We ran MACE-MPA-0 (machine-learned potential) on AgSeVO5 (Pbcm) (-1.5% biaxial strain in the (100) plane) and found that its E_strain is 2.087 meV/atom and its mean biaxial stress (tension positive) is -0.561 GPa.

When Ruddlesden–Popper Ba3Zr2O7 (+3% shear deformation between [110] and [001]) is calculated with PET-OMAD-S (machine-learned potential), the E_strain is 2.442 meV/atom and the shear stress is 1.639 GPa.

When KLaTiNbO6 (F-43m) (-0.8% [111] uniaxial strain) is calculated with PET-MAD-S 1.6 (machine-learned potential), the E_strain is 0.468 meV/atom and the uniaxial stress σ (positive in tension) is -1.678 GPa.

We ran PET-OMat-S (machine-learned potential) on Ti2CuAl (Cmmm) (+1.2% [100] uniaxial strain) and found that its E_strain is 0.227 meV/atom and its uniaxial stress σ (positive in tension) is 0.424 GPa.

When Fe3PbSn (R-3m) (+1.8% shear deformation between [0001] and [1-100]) is calculated with SevenNet-l3i5 (machine-learned potential), the E_strain is 0.403 meV/atom and the shear stress is 0.422 GPa.

We ran PET-OMat-S (machine-learned potential) on HfVSi4 (Amm2) (+2.25% shear strain between [100] and [010]) and found that its E_strain is 2.520 meV/atom and its shear stress is 2.409 GPa.

When MgCd2PAs (P3m1) (+2.4% [11-20] uniaxial strain) is calculated with PBEsol, the E_strain is 2.074 meV/atom and the uniaxial stress σ (positive in tension) is 1.362 GPa.

We ran CHGNet 0.3.0 (machine-learned potential) on Cu4InGa3O8 (P-3m1) (+1.5% shear strain between [11-20] and [0001]) and found that its E_strain is 0.137 meV/atom and its shear stress is 0.248 GPa.

We ran PET-MAD-S 1.6 (machine-learned potential) on cubic barium metatitanate (+3% [001] uniaxial strain) and found that its E_strain is 8.067 meV/atom and its uniaxial stress σ (positive in tension) is 6.493 GPa.

We ran SevenNet-l3i5+D3(BJ) (machine-learned potential) on InGaS2 (P-6m2) (ε = +3% along [0001], all other strain components zero) and found that its E_strain is 2.702 meV/atom and its uniaxial stress σ (positive in tension) is 1.024 GPa.

We ran PET-OMat-S (machine-learned potential) on a two-dimensional structure of CdTeMoO6 (uniaxial strain εyy = +3%, y in-plane and ⊥ shortest lattice vector) and found that its E_strain is 0.350 meV/atom and its in-plane uniaxial stress (+ tensile, − compressive) is 1.126 N/m.

When Sr2HfTiO6 (I4/m) (-1.5% (001) biaxial strain) is calculated with PBEsol, the E_strain is 5.927 meV/atom and the mean biaxial stress (tension positive) is -4.844 GPa.

When K6Si2O7 (P2_1/c) (+3% (100) biaxial strain) is calculated with r2SCAN, the E_strain is 7.314 meV/atom and the mean biaxial stress (tension positive) is 2.391 GPa.

We ran PET-OMat-S (machine-learned potential) on LaCu3Pt2 (P6/mmm) (+0.8% [1-100] uniaxial strain) and found that its E_strain is 0.410 meV/atom and its uniaxial stress σ (positive in tension) is 0.930 GPa.

When HfWO5 (C2) (+3.6% biaxial strain in the (100) plane) is calculated with MACE-MPA-0 (machine-learned potential), the E_strain is 22.07 meV/atom and the mean biaxial stress (tension positive) is 7.041 GPa.

We ran SevenNet-0 (machine-learned potential) on CoNiGeSi (Pmn2_1) (+1.2% [010] uniaxial strain) and found that its E_strain is 0.314 meV/atom and its uniaxial stress σ (positive in tension) is 0.613 GPa.

We ran PBEsol on WSiC2 (P3m1) (-1% biaxial strain in the (0001) plane) and found that its E_strain is 3.298 meV/atom and its mean biaxial stress (tension positive) is -4.686 GPa.

When Cu3In2AlO6 (C2/m) (+1% uniaxial strain along [100]) is calculated with optB88-vdW, the E_strain is 0.875 meV/atom and the uniaxial stress σ (positive in tension) is 2.209 GPa.

When CdZnSSe (Pmm2) (-1.6% (001) biaxial strain) is calculated with SevenNet-0 (machine-learned potential), the E_strain is 2.062 meV/atom and the mean biaxial stress (tension positive) is -0.845 GPa.

We ran Stillinger-Weber (force field) on sphalerite (zinc monosulfide) (+1% (111) biaxial strain) and found that its E_strain is 1.162 meV/atom and its mean biaxial stress (tension positive) is 0.923 GPa.

We ran MACE-MPA-0 (machine-learned potential) on Lu4CoSn8 (Pmm2) ((001)-plane biaxial strain: +1%, cell clamped out of plane) and found that its E_strain is 2.241 meV/atom and its mean biaxial stress (tension positive) is 1.452 GPa.

We ran MACE-MPA-0 (machine-learned potential) on stannite Cu2HgSiTe4 (I-42m) (-0.75% uniaxial strain along [110]) and found that its E_strain is 0.275 meV/atom and its uniaxial stress σ (positive in tension) is -0.397 GPa.

When In2PAs (R3m) (+2.4% biaxial strain in the (0001) plane) is calculated with r2SCAN+rVV10 (remark: doubtful: it includes the strain energy of another functional's geometry), the E_strain is 26.75 meV/atom.

We ran rev-vdW-DF2 on MoSTe (R3m) ((0001)-plane biaxial strain: -2.4%, cell clamped out of plane) and found that its E_strain is 17.69 meV/atom and its mean biaxial stress (tension positive) is -5.675 GPa.